DFT results

Y3AuN (space group Pm-3m) / r²SCAN / total spin moment (SOC included) 0.71 μB per formula unit